When Al on Si's site next to F on O's site in alpha-quartz SiO2 [P3221] (charge -1, spin 1/2, about C1 symmetry, nucleus: O with 1 Si at 1.57 Å and 1 Al at 1.72 Å, 3.76 Å from the atom with the most spin) is calculated with HSE (remark: this charge is never the stable one), the principal ¹⁷O hyperfine value (smallest in size) is -4.74 MHz, the principal ¹⁷O hyperfine value (middle in size) is -4.75 MHz, the principal ¹⁷O hyperfine value (largest in size) is -9.64 MHz and the core-polarization part of the isotropic ¹⁷O hyperfine coupling is 1.04 MHz.

When a vacancy of Zn next to a vacancy of Zn in InGaZnO4 [P2/m] (Ga and Zn ordered in rows, charge -1, spin 1/2, about C1 symmetry, nucleus: O with 1 O at 1.31 Å and 1 In at 2.27 Å, part of the defect and with the most spin) is calculated with HSE, the principal ¹⁷O hyperfine value (smallest in size) is 40.4 MHz, the principal ¹⁷O hyperfine value (middle in size) is 44.7 MHz, the principal ¹⁷O hyperfine value (largest in size) is -221 MHz and the core-polarization part of the isotropic ¹⁷O hyperfine coupling is 72.7 MHz.

When the Al(Hf) defect in ferroelectric orthorhombic hafnia (charge +1, spin 1, about C1 symmetry, nucleus: O with 1 Al at 1.94 Å and 3 Hf at 2.14 to 2.39 Å, 2.68 Å from the atom with the most spin) is calculated with HSE (remark: a lower, rearranged state exists; the electron may be partly the host's own), the principal ¹⁷O hyperfine value (smallest in size) is 0.79 MHz, the principal ¹⁷O hyperfine value (middle in size) is 1.23 MHz, the principal ¹⁷O hyperfine value (largest in size) is -9.09 MHz and the core-polarization part of the isotropic ¹⁷O hyperfine coupling is 2.80 MHz.

We ran HSE on the Mn(Zn) defect in zinc oxide (ZnO) (charge +2, spin 3/2, about Cs symmetry, nucleus: O with 1 Mn at 1.82 Å and 3 Zn at 2.04 to 2.12 Å, 1.82 Å from the atom with the most spin, mean of 2 alike) and found that its principal ¹⁷O hyperfine value (smallest in size) is -3.37 MHz, its principal ¹⁷O hyperfine value (middle in size) is -11.6 MHz, its principal ¹⁷O hyperfine value (largest in size) is -21.2 MHz and its core-polarization part of the isotropic ¹⁷O hyperfine coupling is 2.22 MHz.

We ran HSE on H(i)–H(i) in magnesium oxide (MgO) (charge +1, spin 1/2, about D2h symmetry, nucleus: O with 6 Mg at 2.09 to 2.11 Å, 2.75 Å from the atom with the most spin, mean of 2 alike) (remark: this charge is never the stable one) and found that its principal ¹⁷O hyperfine value (smallest in size) is -6.51 MHz, its principal ¹⁷O hyperfine value (middle in size) is -6.52 MHz, its principal ¹⁷O hyperfine value (largest in size) is -11.3 MHz and its core-polarization part of the isotropic ¹⁷O hyperfine coupling is 1.09 MHz.

We ran HSE on the Al(i) defect in corundum (aluminum oxide) (charge +2, spin 1/2, about C3 symmetry, nucleus: O with 4 Al at 1.83 to 2.01 Å, 2.29 Å from the atom with the most spin, mean of 3 alike) (remark: this charge is never the stable one) and found that its principal ¹⁷O hyperfine value (smallest in size) is -161 MHz, its principal ¹⁷O hyperfine value (middle in size) is -162 MHz, its principal ¹⁷O hyperfine value (largest in size) is -212 MHz and its core-polarization part of the isotropic ¹⁷O hyperfine coupling is 11.1 MHz.

We ran HSE on the V(Ge) defect in α-quartz germania (charge -3, spin 1/2, about C1 symmetry, nucleus: O with 1 Ge at 1.77 Å, with the most spin) (remark: this charge is never the stable one) and found that its principal ¹⁷O hyperfine value (smallest in size) is 102 MHz, its principal ¹⁷O hyperfine value (middle in size) is 106 MHz, its principal ¹⁷O hyperfine value (largest in size) is -311 MHz and its core-polarization part of the isotropic ¹⁷O hyperfine coupling is 118 MHz.

We ran HSE on the La(Zr) defect in baddeleyite (zirconium dioxide) (charge +2, spin 3/2, about C1 symmetry, nucleus: O with 1 O at 2.10 Å and 4 Zr at 2.22 to 2.45 Å, 7.07 Å from the atom with the most spin) (remark: a lower, rearranged state exists) and found that its principal ¹⁷O hyperfine value (smallest in size) is 0.22 MHz, its principal ¹⁷O hyperfine value (middle in size) is 0.50 MHz, its principal ¹⁷O hyperfine value (largest in size) is -73.5 MHz and its core-polarization part of the isotropic ¹⁷O hyperfine coupling is 21.2 MHz.

We ran HSE on Si(In)–O(i) in cubic indium(III) oxide (charge 0, spin 1/2, on the In site with 6 O at a mean 2.19 Å, about C1 symmetry, nucleus: O with 1 Si at 1.62 Å and 1 In at 2.47 Å, part of the defect, 2.09 Å from the atom with the most spin) (remark: this charge is never the stable one) and found that its principal ¹⁷O hyperfine value (smallest in size) is -87.3 MHz, its principal ¹⁷O hyperfine value (middle in size) is -88.1 MHz, its principal ¹⁷O hyperfine value (largest in size) is -226 MHz and its core-polarization part of the isotropic ¹⁷O hyperfine coupling is 38.1 MHz.

When the V(Ga) defect in monoclinic gallium(III) oxide (charge +2, spin 3/2, on the Ga site with 4 O at a mean 1.84 Å, about C1 symmetry, nucleus: O with 1 O at 1.31 Å, 6.47 Å from the atom with the most spin) is calculated with HSE (remark: a lower, rearranged state exists; the state is in doubt; the ground state is unsure), the principal ¹⁷O hyperfine value (smallest in size) is 15.7 MHz, the principal ¹⁷O hyperfine value (middle in size) is 18.6 MHz, the principal ¹⁷O hyperfine value (largest in size) is -88.7 MHz and the core-polarization part of the isotropic ¹⁷O hyperfine coupling is 30.1 MHz.

We ran HSE on La on Hf's site in HfZrO4 [Pc] (polar orthorhombic phase, Hf and Zr in alternate (001) planes, charge 0, spin 1/2, about C1 symmetry, nucleus: O with 2 Hf at 2.13 to 2.20 Å, 1 Zr at 2.27 Å and 1 O at 2.28 Å, with the most spin) (remark: a lower, rearranged state exists; the defect's images may have set the spin's place) and found that its principal ¹⁷O hyperfine value (smallest in size) is 30.4 MHz, its principal ¹⁷O hyperfine value (middle in size) is 31.8 MHz, its principal ¹⁷O hyperfine value (largest in size) is -237 MHz and its core-polarization part of the isotropic ¹⁷O hyperfine coupling is 77.0 MHz.

When the Al(Ti) defect in rutile titanium dioxide (charge +1, spin 1, about Cs symmetry, nucleus: O with 3 Ti at 1.92 to 2.04 Å, 2.75 Å from the atom with the most spin, mean of 2 alike) is calculated with HSE, the principal ¹⁷O hyperfine value (smallest in size) is -0.74 MHz, the principal ¹⁷O hyperfine value (middle in size) is -7.22 MHz, the principal ¹⁷O hyperfine value (largest in size) is -8.42 MHz and the core-polarization part of the isotropic ¹⁷O hyperfine coupling is 3.70 MHz.